DFT results

With CCSD(T)//PBE0-D3(BJ), we obtain for the gas-phase reaction Ta(O)Me3 → Ta(O)Me2 + Me a BDE at 298 K of 336.3 kJ/mol. Calculations on gaseous CF2O with PBE0-D3(BJ) yield a carbon-oxygen bond length of 1.17 Å and a carbon-fluorine bond length of 1.31 Å. With r2SCAN, we obtain for a Br-for-O substitution in α-alumina (spin magnetic moments of 2 and 1 μB in charge states +3 and +2, respectively) (remark: one charge is never the lowest (negative U); the spin is unsure; one charge would lose its carrier to a band) a configuration-coordinate difference ΔQ between the q = +3 and q = +2 equilibrium geometries of 1.76 amu^½ Å and a largest shift in atomic position between the relaxed +3 and +2 charge states of 0.15 Å. Calculations on the reaction H(g) → H(surface) on initially bare Pt(111), after adsorbing 1.2 H per nm² (0.80 nm² cell) with rev-vdW-DF2//r2SCAN+rVV10 (remark: r2SCAN+rVV10 missed its lab check; r2SCAN+rVV10's magnetism here may be an artefact) yield a coverage-averaged reaction energy, 0 → this coverage of -2.94 eV.